First-principles data

| Crystal | Functional | Remark | Log10 of the forward rate constant in s⁻¹ (200 °C, per site at unit coverages) | Log10 of the forward rate constant in s⁻¹ (300 °C, per site at unit coverages) | Log10 of the forward rate constant in s⁻¹ (400 °C, per site at unit coverages) | Log10 of the backward rate constant in s⁻¹ (300 °C, per site at unit coverages) |
|---|---|---|---|---|---|---|
| the reaction cyclo[CCCHCH(O)CHCH]* + O* → cyclo[CCCHCCH(O)CH]* + OH* on Ir(100) | harmonic transition-state theory on rev-vdW-DF2 | this method missed its lab check on barriers | -1.0 | 1.4 | 3.1 | 8.9 |
| conversion of adsorbed CHCCHCHCHCCH and adsorbed oxygen into adsorbed CHCCHCHCHCC and adsorbed OH on Rh(100) | harmonic transition-state theory on RPBE//rev-vdW-DF2 | - | -0.4 | 1.9 | 3.5 | 3.1 |